Simulation summary

ScPt9In2 [P4/mmm] / DFT-r2SCAN / electric field gradient V_zz at Sc: -0.26 ×10²¹ V/m² / EFG asymmetry parameter η at the Sc site: 0.00 / magnitude of e²qQ/h at the Sc site: 1.37 MHz / highest-frequency Sc NQR line: 0.294 MHz / electric field gradient V_zz at In: 0.71 ×10²¹ V/m² / EFG asymmetry parameter η at the In site: 0.00
Zr2Ir2Ga [C2/c] / DFT-r2SCAN / electric field gradient V_zz at Zr: 4.02 ×10²¹ V/m² / EFG asymmetry parameter η at the Zr site: 0.93 / magnitude of e²qQ/h at the Zr site: 17.1 MHz / highest-frequency Zr NQR line: 4.58 MHz / electric field gradient V_zz at Ga: 3.98 ×10²¹ V/m² / EFG asymmetry parameter η at the Ga site: 0.66
Ti8AlSn2 [C2/m] / DFT-r2SCAN / electric field gradient V_zz at Al: 0.67 ×10²¹ V/m² / EFG asymmetry parameter η at the Al site: 0.02 / magnitude of e²qQ/h at the Al site: 2.39 MHz / highest-frequency Al NQR line: 0.718 MHz / electric field gradient V_zz at Sn: 7.58 ×10²¹ V/m² / EFG asymmetry parameter η at the Sn site: 0.13
MgInGaO4 [R3m] / DFT-r2SCAN / electric field gradient V_zz at Mg: 0.48 ×10²¹ V/m² / EFG asymmetry parameter η at the Mg site: 0.00 / magnitude of e²qQ/h at the Mg site: 2.30 MHz / highest-frequency Mg NQR line: 0.689 MHz / electric field gradient V_zz at In: 8.42 ×10²¹ V/m² / EFG asymmetry parameter η at the In site: 0.00
NiRhAl2 [P4/mmm] / DFT-r2SCAN / electric field gradient V_zz at Ni: 1.09 ×10²¹ V/m² / EFG asymmetry parameter η at the Ni site: 0.00 / magnitude of e²qQ/h at the Ni site: 4.27 MHz / highest-frequency Ni NQR line: 2.14 MHz / electric field gradient V_zz at Rh: -1.40 ×10²¹ V/m² / EFG asymmetry parameter η at the Rh site: 0.00
CrMnGaC [P-3m1] / DFT-r2SCAN / electric field gradient V_zz at Cr: -0.38 ×10²¹ V/m² / EFG asymmetry parameter η at the Cr site: 0.06 / magnitude of e²qQ/h at the Cr site: 1.37 MHz / highest-frequency Cr NQR line: 0.685 MHz / electric field gradient V_zz at Mn: -1.60 ×10²¹ V/m² / EFG asymmetry parameter η at the Mn site: 0.37
RhIrIn2 [P4/mmm] / DFT-r2SCAN / electric field gradient V_zz at Rh: -0.11 ×10²¹ V/m² / EFG asymmetry parameter η at the Rh site: 0.00 / electric field gradient V_zz at In: -3.01 ×10²¹ V/m² / EFG asymmetry parameter η at the In site: 0.68 / magnitude of e²qQ/h at the In site: 56.2 MHz / highest-frequency In NQR line: 9.01 MHz
RbYBeTe3 [Cmcm] / r2SCAN+rVV10 / electric field gradient V_zz at Rb: -1.07 ×10²¹ V/m² / EFG asymmetry parameter η at the Rb site: 0.18 / magnitude of e²qQ/h at the Rb site: 3.47 MHz / highest-frequency Rb NQR line: 1.74 MHz / electric field gradient V_zz at Y: 3.00 ×10²¹ V/m² / EFG asymmetry parameter η at the Y site: 0.44
TiPd5Zn4 [P4/mmm] / DFT-r2SCAN / electric field gradient V_zz at Ti: 0.29 ×10²¹ V/m² / EFG asymmetry parameter η at the Ti site: 0.00 / magnitude of e²qQ/h at the Ti site: 1.72 MHz / highest-frequency Ti NQR line: 0.368 MHz
MgHf2 [I4/mmm] / DFT-r2SCAN / electric field gradient V_zz at Mg: -1.75 ×10²¹ V/m² / EFG asymmetry parameter η at the Mg site: 0.00 / magnitude of e²qQ/h at the Mg site: 8.42 MHz / highest-frequency Mg NQR line: 2.53 MHz / electric field gradient V_zz at Hf: -2.40 ×10²¹ V/m² / EFG asymmetry parameter η at the Hf site: 0.00
NaPd3Ge2 [Imma] / DFT-r2SCAN / electric field gradient V_zz at Na: 0.73 ×10²¹ V/m² / EFG asymmetry parameter η at the Na site: 0.51 / magnitude of e²qQ/h at the Na site: 1.84 MHz / highest-frequency Na NQR line: 0.959 MHz / electric field gradient V_zz at Ge: -6.57 ×10²¹ V/m² / EFG asymmetry parameter η at the Ge site: 0.99
Sc2SeS [P63/mmc] / DFT-r2SCAN / electric field gradient V_zz at S: -0.15 ×10²¹ V/m² / EFG asymmetry parameter η at the S site: 0.00 / magnitude of e²qQ/h at the S site: 0.256 MHz / highest-frequency S NQR line: 0.128 MHz